{"formula": "Ga₄Y (100)", "sg": "Imma", "case": "film thickness 6.6 Å", "xc": "hybrid DFT (HSE06)", "remark": "doubtful: it includes the strain energy of another functional's geometry", "E_surf [J/m^2]": 0.87}
{"formula": "GaSc₃Y₂N₆", "sg": "C2/m", "xc": "hybrid DFT (HSE06)", "theoretical largest gap near EF [eV]": 1.361, "theoretical gap between the highest occupied and lowest unoccupied levels [eV]": 1.361}
{"formula": "ZnSnGe₂O₆ (001)", "sg": "C2/c", "case": "film thickness 10.6 Å", "xc": "vdW-DF-C09", "remark": "doubtful: it includes the strain energy of another functional's geometry", "E_surf [J/m^2]": 0.57}
{"formula": "Sn₂AgSe₃", "sg": "Immm", "xc": "PET-OMat-S (machine-learned potential)", "remark": "without LO-TO splitting", "highest Γ-point phonon frequency [cm^-1]": 131}
{"formula": "ZnMg₄Sr₅ (101)", "sg": "P4/mmm", "case": "film thickness 15.9 Å", "xc": "DFT (r2SCAN)", "DOS within ~0.2 eV of EF [states/eV per atom]": 0.946}
{"formula": "PtZrHfSe₆", "sg": "Cm", "case": "2D sheet, 2-layer stack", "xc": "rVV10", "valence band maximum below the vacuum level [eV]": 5.52}
{"formula": "PdHf", "sg": "Cmcm", "case": "substitutional Pt impurity at the Pd site, 1-in-12 replacement", "xc": "hybrid DFT (HSE06)", "substitution energy [eV]": -1.06}
{"formula": "Ta2NbO6", "sg": "P42/mnm", "case": "(001) surface, 13.0 Å film", "xc": "DFT-LDA", "theoretical bandgap energy [eV]": 0.00}
{"formula": "Zr4Pd3PtIn8", "sg": "I4/mmm", "xc": "DFT (r2SCAN)", "enthalpy of formation [eV/atom]": -0.52}
{"formula": "MgSc4Ag", "sg": "P4/mmm", "case": "(110) surface, 9.2 Å film", "xc": "DFT (PBEsol)", "DOS within ~0.2 eV of EF [states/eV per atom]": 1.649}
{"formula": "InRu₄Hf₅ (110)", "sg": "P4/mmm", "case": "film thickness 9.0 Å", "xc": "hybrid DFT (HSE06)", "DOS within ~0.2 eV of EF [states/eV per atom]": 0.467}
{"formula": "AuCdTi₂", "sg": "P2₁/m", "xc": "PET-OMat-S (machine-learned potential)", "enthalpy of formation [eV/atom]": -0.23}
{"formula": "AuCu4", "sg": "Immm", "xc": "EAM (force field)", "V/N [Å^3/atom]": 12.6}
{"formula": "BaAu2Sn", "sg": "R-3m", "case": "Zn substituting for Au, 1 in 16", "xc": "DFT (PBEsol)", "substitution energy [eV]": 0.45}
{"formula": "Mg₂Sr₅Ba₅", "sg": "C2/m", "case": "substitutional Sc impurity at the Sr site (13-fold site), 1-in-15 replacement", "xc": "DFT (r2SCAN)", "DOS within ~0.4 eV of EF [states/eV per atom]": 1.357}
{"formula": "K₄Cs₄TeSe₃", "sg": "I4mm", "xc": "PET-OMat-S (machine-learned potential)", "polycrystalline transverse sound velocity [km s⁻¹]": 1.299, "θD from elastic constants [K]": 123.1}